DFT results

| Compound | Space group | Functional | Remark | Excess enthalpy over a mechanical mixture of P-3m1 GeI2 and P-3m1 GeBr2 [meV atom⁻¹] |
|---|---|---|---|---|
| monoclinic ordered GeI0.75Br1.25 | Cm | TM | doubtful: it includes the strain energy of another functional's geometry | 2.443 |